First-principles data

| Crystal | Space group | Theory | Formation enthalpy [eV atom⁻¹] |
|---|---|---|---|
| TlLa2VMo2O12 | P4/nbm | r2SCAN | -2.7 |
| Ta2O3Br3 | Pmmm | HSE06 | -2.1 |
| Zn2GeSiN4 | P21 | r2SCAN | -0.6 |
| Ba13GeO14 | P21/m | r2SCAN | -2.7 |